Computed values

As1 Ga1 In1 P1 (Pmm2) by r2SCAN meta-GGA → formation energy -0.4 eV per atom
hafnium(IV) oxide (HfO₂) (I4₁/amd) by SevenNet-l3i5+D3(BJ) (machine-learned potential) → formation energy -3.2 eV per atom; vs experiment: HfO2 (phase not stated): formation enthalpy = -1113.7 kJ/mol
Al2 Ba1 Nb1 O6 (R32) by DFT (PBE) (remark: doubtful: it includes the strain energy of another functional's geometry) → formation energy -2.4 eV per atom
Sc3InAlN5 (Cm) by DFT (PBEsol) → formation energy -1.4 eV per atom
Re1 S1 Se1, two-dimensional crystal by DFT-LDA (remark: doubtful: it includes the strain energy of another functional's geometry) → formation energy -0.3 eV per atom
Ag3 Au2 Pd3 (P4mm) by PET-MAD-S 1.6 (machine-learned potential) → formation energy -0.1 eV per atom
ZnSnO2 (Pmm2) by SevenNet-l3i5+D3(BJ) (machine-learned potential) → formation energy -1.2 eV per atom
Al1 Ga2 In1 Sb4 (Cm) by DFT (PBE) → formation energy -0.1 eV per atom